{"compound": "bare Mo(110) versus amorphous SiO2 with 4.1 OH per nm²", "system": "initial uptake of MoCl5 after the inhibitor 2,2,6,6-tetramethyl-3,5-heptanedione (enol) (100 Pa; a layer with a one-molecule gap in each cell wherever it stays), precursor at 10 Pa", "method": "transition-state theory on r2SCAN+rVV10 (no better than guessing on published processes)", "remark": "this method missed its lab check on sticking probabilities; first steps on ideal surfaces, not a film's selectivity; one patch of a glass that a learned potential made; the slab has a lower form; this approach missed its lab check on selectivity; uptake on Mo(110) may be too high; uptake on SiO2 is rough", "log10 of the ratio of the uptake rate on Mo(110) to that on SiO2 at 250 °C": 0.0, "log10 of the ratio of the uptake rate on Mo(110) to that on SiO2 at 400 °C": 0.2, "log10 of the ratio of the uptake rate on Mo(110) to that on SiO2 at 550 °C": 0.5}